Calculated properties

Formula; Space group; Case; Functional; Result
ZrTi3V2N6; Pmm2; -0.8% biaxial strain in the (001) plane; PET-MAD-S 1.6 (machine-learned potential); volume 10 Å³ per atom
CoCu2Ti; No. 99; +1.5% equibiaxial strain in (001); DFT-LDA; "density of states at the Fermi level 0.466 states/eV per atom; mean Fermi velocity 3.466 10⁵ m/s"
Cl3Rb; No. 139; -; GGA-PBE; formation energy -0.7 eV per atom
Hf3Se8Zr; No. 10; +1.5% equibiaxial strain in (100); PET-MAD-S 1.6+D3(BJ) (machine-learned potential); volume 26 Å³ per atom